GeSbTe2I in R-3m, #166; r²SCAN+rVV10; density: 5.91 g/cm³; E_compound − E_competing phases: 28 meV per atom; cohesive energy per atom: 2.82 eV per atom
NaTi2(AsO4)3 in R-3, #148; DFT-r2SCAN; density: 3.53 g/cm³; cohesive energy per atom: 5.05 eV per atom
zinc chloride (ZnCl2) in P42/mnm, #136; r²SCAN+rVV10; density: 3.66 g/cm³; E_compound − E_competing phases: 60 meV per atom; cohesive energy per atom: 2.80 eV per atom [lab value: ZnCl2 (phase not stated): density 2.91 g/cm³, cohesive energy 789.14 kJ/mol (enthalpy of atomisation at 298.15 K)]
molybdenum osmium iridium boride (MoOsIrB) in P-3m1, #164; DFT-r2SCAN; density: 15.83 g/cm³; cohesive energy per atom: 6.69 eV per atom; density of states at the Fermi energy: 0.583 per eV per atom
Co3Sc2Si3O12 in Ia-3d; r²SCAN+U; density: 4.34 g/cm³; E_compound − E_competing phases: 75 meV per atom
iridium aluminum silicide (IrAlSi) in F-43m, #216; DFT-r2SCAN; density: 8.65 g/cm³; E_compound − E_competing phases: 66 meV per atom; cohesive energy per atom: 5.79 eV per atom; density of states at the Fermi energy: 0.52 per eV per atom
SnGeTe2 in R3m, #160; r²SCAN+rVV10; density: 6.25 g/cm³; E_compound − E_competing phases: 29 meV per atom; cohesive energy per atom: 3.26 eV per atom
(CO2)(PF5)2 in R-3m; r²SCAN+rVV10; density: 2.46 g/cm³; E_compound − E_competing phases: 11 meV per atom; cohesive energy per atom: 4.49 eV per atom
neodymium copper germanide (NdCuGe) in P63/mmc, #194; DFT-r2SCAN; density: 7.44 g/cm³; E_compound − E_competing phases: 19 meV per atom; density of states at the Fermi energy: 0.52 per eV per atom
Ba6Y6RhPd24Zn8 in R3m; DFT-r2SCAN; density: 8.35 g/cm³; E_compound − E_competing phases: 71 meV per atom; cohesive energy per atom: 4.07 eV per atom; density of states at the Fermi energy: 0.37 per eV per atom
nickel cobalt oxide (NiCoO2) in R-3m, #166; r²SCAN+U; density: 6.61 g/cm³; E_compound − E_competing phases: 2 meV per atom
Sr2Ca3LaCu2Zn4Si6 in C2/m; DFT-r2SCAN; density: 4.21 g/cm³; E_compound − E_competing phases: 11 meV per atom; cohesive energy per atom: 3.61 eV per atom; density of states at the Fermi energy: 0.16 per eV per atom